Crystal  Symmetry  System  Method  Theoretical band gap [eV]
SnSi  P6_3/mmc  -  AM05  0.28
Ra4Mg4SbP3H4  P3m1  -  HSE06  2.44
TiNi2Cu  P4/mmm  (110) surface, 4.3 Å thin film  HSE12  0.00
NbPt2  Immm  (110) surface, 9.1 Å thin film  HISS  0.00
Mg2CdHf3N6  P31m  -  HSE06  3.41
Ti4CuZn  P4/mmm  -  HSE06  0.00
Pt4Pd4Zn  I4/mmm  (100) surface, 8.2 Å thin film  vdW-DF2  0.00
BaMg2Au  Cmcm  (001) surface, 16.8 Å thin film  BEEF-vdW  0.00